Calculations on a neutral Al vacancy in Ti4CdAlC2 [P-6m2] (32-atom cell) with GGA-PBE yield a DOS near E_F (about ±0.4 eV) of 0.655 states/eV per atom.

With DFT-LDA, we obtain for substitutional B on the C site in rock-salt titanium monocarbide (1 out of 16) a DOS near E_F (about ±0.4 eV) of 0.177 states/eV per atom.

Calculations on MgCd2Pr [Fm-3m, #225] with GGA-PBE yield a DOS near E_F (about ±0.4 eV) of 1.693 states/eV per atom, a near-E_F spin polarization of 74.94 %, a Hill-averaged shear modulus G_H of 22.92 GPa, an E_VRH of 59.24 GPa, a c11 of 66.00 GPa and a c12 of 38.44 GPa.

With RPBE, we obtain for a neutral vacant Cu site (next to 3 P) in cuprous phosphide [P-3c1, #165] (24-atom host supercell) a DOS near E_F (about ±0.4 eV) of 0.178 states/eV per atom.